According to r²SCAN, a 2D form of GeBi2Te4 in R3m (2 ML) (remark: doubtful) has an EA of 4.3 eV.